| Formula | Space group | System | Method | Remark | Maximum zone-center phonon frequency (no LO-TO splitting) [cm⁻¹] |
|---|---|---|---|---|---|
| α-magnesium dichloride | - | +3.6% shear strain between [1-100] and [11-20] | SevenNet-l3i5+D3(BJ) (machine-learned potential) | without LO-TO splitting | 333 |
| Y3Fe2In | P4/mmm | - | PET-OMat-S (machine-learned potential) | without LO-TO splitting | 159 |
| magnesium germanium nitride (MgGeN₂) | R3̄m | - | N12 | without LO-TO splitting | 677 |
| L12 TiCo₃ | - | -1.5% biaxial strain in the (001) plane | MEAM (force field) | without LO-TO splitting | 286 |
| Cu4AlGaS6 | Cm | -1.2% biaxial strain in the (001) plane | r2SCAN | without LO-TO splitting | 456 |
| Mo₂SSe₂Te | R3m | - | rVV10 | without LO-TO splitting | 401 |
| MoAg₃ | Pmmm | - | PET-OMat-S (machine-learned potential) | without LO-TO splitting | 193 |
| Sr2Sn4Sb3As | Cm | - | r2SCAN | without LO-TO splitting | 165 |